Computed values

ordered HgSe0.25S0.75 in P-43m, #215 was studied in Stillinger-Weber (force field), where its B_0 equals 64 GPa.
Within r2SCAN, HfZr2Nb2N5 in R3m, #160 (constrained to the HfTi2Nb2N5 lattice) is found to have an average nearest-neighbour interatomic distance of 2.174 angstrom and an average distance from the Zr site to its 6 nearest neighbors of 2.215 angstrom.
GeBiSb3Te7 in P3m1, #156 was studied in PW91 (remark: doubtful: the gap is so narrow that the bands may be inverted), where its average electron effective mass equals 0.10 m_0.
Within rSCAN, LaPdCdCu in F-43m, #216 is found to have a DOS within ~0.2 eV of E_F of 0.511 states/eV per atom and an average Fermi velocity of 5.718 10⁵ m/s.
Within PW91, Sn5SiGe6 in P31m, #157 (+1% biaxial strain parallel to (0001)) is found to have an atomic volume of 29.0 Å³/atom.
Within PBEsol, AgLiTaNbO6 in R3 (remark: doubtful: it includes the strain energy of another functional's geometry) is found to have a ΔH_f of -2.34 eV per atom.
Within PBE, GaAl3B2N6 in P3m1 is found to have an atomic volume of 9.3 Å³/atom.
Pb2AlNbO6 in P4/mmm, #123 (+1.5% biaxial strain parallel to (001)) was studied in LDA, where its cell length a equals 3.974 angstrom, its unit-cell edge length c equals 7.650 angstrom, its density ρ equals 8.665 g/cm³, its average nearest-neighbour interatomic distance equals 2.071 angstrom, its shortest Al–neighbor distance in the first coordination shell equals 1.874 angstrom and its longest Al–neighbour distance in the first coordination sphere equals 1.987 angstrom.
Within SevenNet-l3i5 (machine-learned potential), TaMoIn6 in P4/mmm, #123 (+1% biaxial strain parallel to (100)) is found to have an atomic volume of 20.7 Å³/atom.
LaPdBiSb in P4/nmm, #129 (constrained to the LaAgBiSb lattice) was studied in PBE (remark: without LO-TO splitting), where its highest Γ-point phonon frequency equals 155 cm-1.
SnSSe in C2/m, #12 was studied in rev-vdW-DF2, where its atomic volume equals 25.3 Å³/atom.
Within PBE, an atomically thin sheet of CdF2 (biaxial in-plane strain ε = +2%) is found to have an average electron effective mass of 0.55 m_0.
KAuTe5 in Ibam, #72 was studied in PBE, where its average electron effective mass equals 0.35 m_0.
Within PBE, Pb3ZrTi2O9 in Cmm2, #35 is found to have a longest Pb–neighbour distance in the first coordination sphere of 2.905 angstrom.
Within MACE-MPA-0+D3(BJ) (machine-learned potential), HfPtSe4 in P2/m, #10 (uniaxial strain ε = +1% along [001]) is found to have an atomic volume of 22.8 Å³/atom.
Within PBE+D3(BJ), SnCdO2 in P4mm, #99 is found to have a ΔH_f of -1.02 eV per atom.
TiNi5 in F-43m, #216 was studied in r2SCAN+rVV10, where its ΔH_f equals -0.20 eV per atom.
Hf3Nb2Cr3N8 in Pm, #6 was studied in HSE06, where its calculated energy gap equals 0.00 eV.
HfSiC2 in R3m, #160 was studied in PET-OMat-S+D3(BJ) (machine-learned potential) (remark: without LO-TO splitting), where its highest Γ-point phonon frequency equals 784 cm-1.
Rb2HgF4 in I4/mmm, #139 (constrained to the Cs2HgF4 lattice) was studied in PBE0@PBE, where its calculated energy gap equals 4.41 eV.
Within PBEsol, Cd3PAs in Cmme is found to have an atomic volume of 24.3 Å³/atom.
HfV in P-6m2 was studied in r2SCAN, where its calculated energy gap equals 0.00 eV.
MgAu2P in Cmcm, #63 was studied in PBEsol, where its density ρ equals 10.41 g/cm³, its average nearest-neighbour interatomic distance equals 2.587 angstrom, its cell length a equals 5.496 angstrom, its lattice constant b equals 7.441 angstrom, its unit-cell edge length c equals 7.008 angstrom and its average distance from the Au site to its 11 nearest neighbors equals 2.947 angstrom.
thiospinel MgCr2S4 was studied in MACE-MPA-0 (machine-learned potential), where its wavenumber of the lowest-lying optical phonon at the Brillouin zone centre (negative if imaginary) equals 117.5 cm-1.